r2SCAN+rVV10 gives CdAs2 in I4122 a volume of 24.9 Å³/atom.
DFT-r2SCAN gives Ti2Te in C2/m a B0 of 70 GPa.
r2SCAN+rVV10 gives IrRu5 in P-62m a B0 of 358 GPa.
DFT-HSE06 gives AlZn2CuSe4 in I-42m a largest eigenvalue of the κl tensor at room temperature (HSE06 + BTE) of 8.14 W/m·K.
r2SCANh gives bismuth platinate pyrochlore a calculated lowest direct bandgap of 1.99 eV, a ρ of 10.92 g/cc and a formation energy with respect to competing phases of 5 meV atom⁻¹.
DFT-r2SCAN gives the (100) surface of GeAs4O12 in Pbcn a VBM depth below vacuum of 9.03 eV.
DFT-r2SCAN predicts that SnZn2Ni5 in Cmmm has a volume of 12.2 Å³/atom.
r2SCAN+U gives Mo2CuO7 in P2/c a ρ of 4.00 g/cc and a formation energy with respect to competing phases of 58 meV atom⁻¹.